Calculated properties

According to r2SCAN+rVV10, a B atom (in BH2; bonded to 2 H, and to 4 Ta of the surface) of the adsorbed product of the step BH3 → BH2* + H* on adsorbate-free Ta (110) facet (coverage = 0.81/nm2) (remark: the product may have lower forms) has a bond length d(B-H) of 1.24 Å, a min. B-Ta bond length (to surface) of 2.18 Å, a max. B-Ta bond length (adsorbate-substrate) of 2.76 Å and a z coordinate relative to the highest non-hydrogen atom of the slab without adsorbate of 1.5 Å.